We ran r2SCAN on r2SCAN+rVV10 geometries on a free-standing ZrO<sub>2</sub> slab (parent phase: polar orthorhombic Pca21, orientation: (001), cation layers: 6) (polar axis along c, 1 H<sub>2</sub>O adsorbed on each surface and 1 H⁺ transferred from the positive to the negative surface per 27 Å² cell) (remark: not checked against measurements; sensitive to the arrangement of H) and found that its vacuum level of the positively polarized surface relative to the negatively polarized surface is 0.95 eV.
We ran r2SCAN on r2SCAN+rVV10 geometries on a free-standing HfO<sub>2</sub> slab (parent phase: polar orthorhombic Pca21, orientation: (101), cation layers: 8) (polar axis: c, adsorbate: O as peroxide, atoms added per face per cell: 3, cell area: 36 Å²) (remark: not checked against measurements; it may have no barrier to the lower form; only metastable) and found that its vacuum level of the positively polarized surface relative to the negatively polarized surface is -2.88 eV.
When a free-standing Hf<sub>0.5</sub>Zr<sub>0.5</sub>O<sub>2</sub> slab (parent phase: polar orthorhombic Pca21, orientation: (111), cation layers: 2) (c-axis polarization, alternating hafnium and zirconium planes, H<sub>2</sub>O uptake of 4 per 45 Å² per side) is calculated with HSE06 on r2SCAN+rVV10 geometries (remark: not checked against measurements; some molecules are loosely bound and turn easily; sensitive to the arrangement of H), the vacuum level of the positively polarized surface relative to the negatively polarized surface is -0.38 eV and the Δ(E<sub>vac</sub> − E<sub>VBM</sub>) relative to the bare film (bulk VBM, mean of the two faces) is -1.34 eV.